Calculations on Ge3Si3N8 (space group R3) with PBEsol yield a static dielectric constant ε0 of 10.6.
With PBEsol, we obtain for CsBiTe2 (space group R3m) (remark: doubtful) a static dielectric constant ε0 of 27.4.
With PBEsol, we obtain for BeZnTe2 (space group P-4m2) a static dielectric constant ε0 of 10.0.
Calculations on SnMg2F6 (space group P-62m) (uniaxial [0001] strain of -1%) with PBEsol yield a static dielectric constant ε0 of 13.4.